Computed values

| formula | system | functional | d_min(Ni-Ni) in the cluster [Å] | minimum distance to surface O atoms [Å] | total Bader charge of the cluster [e] | total Hirshfeld spin moment of the cluster [μ_B] | cluster/support interaction energy with the isolated cluster kept at its adsorbed geometry (positive for attraction) [eV] |
|---|---|---|---|---|---|---|---|
| Ni 2-atom cluster on α-cristobalite SiO2(101) with 4.9 F per square nanometre | energetically best mounded or standing shape | r2SCAN+rVV10 | 2.08 | 2.17 | 0.11 | 2.1 | 0.70 |